formula, space group, system, theory, remark, isotropic part of the ⁷⁵As hyperfine interaction [MHz], "b(⁷⁵As) (anisotropic hf term, A∥ = a + 2b) [MHz]"
C, Fd-3m, "As on C's site next to Be on C's site, charge 0, spin 1/2, about C3v symmetry, nucleus: As with 3 C at 1.80 Å and 1 Be at 1.89 Å, part of the defect and with the most spin", DD-PBE0 on HSE06 geometries, the isotropic part lacks core polarization, 1527, 121
zincblende GaAs, F-43m, "W_Ga center, charge +1, spin 1, about Td symmetry, nucleus: As with 1 W at 2.46 Å and 3 Ga at 2.49 Å, 2.46 Å from the atom with the most spin, mean of 4 alike", r2SCAN on HSE06 geometries, the isotropic part lacks core polarization; in a test radical the isotropic part was over 25% off the all-electron value, -29.8, -4.34
wurtzite GaN, P63mc, "(Fe_Ga–As_N) defect complex, charge +2, spin 5/2, about Cs symmetry, nucleus: As with 1 Fe at 2.32 Å and 3 Ga at 2.35 to 2.42 Å, part of the defect, 2.32 Å from the atom with the most spin", PBEsol on HSE06 geometries, a state with opposed spins is lower; not HSE06's ground state; not a gapped ground state in this method; the isotropic part lacks core polarization; in a test radical the isotropic part was over 25% off the all-electron value, -1.86, 24.0